Calculated properties

Calculations on NiCo5 (P2/m) (on the lattice of NiCu5) with PET-OMat-S (machine-learned potential) yield a lowest optical phonon at the zone centre (negative if imaginary) of 109.9 cm⁻¹.
With LDA, we obtain for CaAgSeI (R-3m, #166) a lowest optical phonon at the zone centre (negative if imaginary) of 29.75 cm⁻¹.